Compound; Symmetry; Functional; Remark; Result; measured
La4BC5; P2/m; r²SCAN; -; calculated band gap 0.00 eV; -
MoNbTe4; Cm; rev-vdW-DF2; -; magnetic moment 0.00 μB/atom; -
SeO2 (selenium dioxide); Ama2; r²SCAN; -; "density 4.16 g/cm³; energy above competing phases 11 meV/atom; cohesive energy 3.43 eV/atom"; SeO2 (selenolite, tetragonal, P42/mbc): density = 4.161 g/cm³ (299 K, X-ray diffraction)
Pb2ZrTiO6 (PZT 50/50); R3; r²SCAN+rVV10; -; formation energy -2.67 eV/atom; -
LiGaAl2; P4/mmm; r²SCAN; -; magnetic moment 0.00 μB/atom; -
Mg7H10F4; C2/m; HSE; without LO-TO splitting; highest zone-center phonon 1251 cm-1; -
TaScS4; P2/m; r²SCAN, of the electrons alone, at long wavelengths; -; "birefringence 1.254; refractive index 3.296"; -
NaP (sodium monophosphide); P212121; r²SCAN; -; "hole mass in the heaviest direction 1.69 mₑ; holes' distance to the next band at their edge 0.62 eV; electrons' least distance to the next band, among the states near their edge 0.36 eV; holes' least distance to the next band, among the states near their edge 0.38 eV; complexity factor of the electrons 1.4"; -